Calculated properties

Within r2SCAN, hexagonal Ta$_{3}$PdS$_{6}$ [P6$_{3}$/mcm, #193] is found to have a formation energy from the elements of -1.09 eV per atom.
CeEuO2Br2 [P4mm] was studied in r²SCAN+rVV10, where its formation energy from the elements equals -3.09 eV per atom.
Within r2SCAN, trigonal CoLiSe$_{2}$ [P$\bar{3}$m1, #164] is found to have a formation energy from the elements of -0.73 eV per atom.
Within r2SCAN, tetragonal Al$_{3}$MgSc$_{12}$ [P4/mmm, #123] is found to have a formation energy from the elements of -0.18 eV per atom.
Within r2SCAN, tetragonal PdZrHf [I4mm, #107] is found to have a formation energy from the elements of -0.51 eV per atom.
Within r²SCAN+rVV10, rhombohedral Pu$_{3}$AgRb$_{4}$S$_{8}$ [R$\bar{3}$m, #166] is found to have a formation energy from the elements of -1.61 eV per atom.
Within r2SCAN, triclinic Pd$_{13}$Rh$_{2}$ [P$\bar{1}$, #2] is found to have a formation energy from the elements of 0.02 eV per atom.
Within r2SCAN, tetragonal Zn$_{4}$IrHf$_{5}$ [P4/mmm, #123] is found to have a formation energy from the elements of -0.38 eV per atom.